According to r2SCAN+rVV10, an isolated Ru adatom on Cu(100) whose top layer contains Ge at a fraction of 1/4 (remark: this method missed its lab check on metal adatoms; the adatom is metastable, as it's lower once it enters or rearranges the surface; functionals disagree on its spin; the added element's arrangement is assumed) has an adatom binding energy relative to the free atom (negative = bound) of -3.910 eV.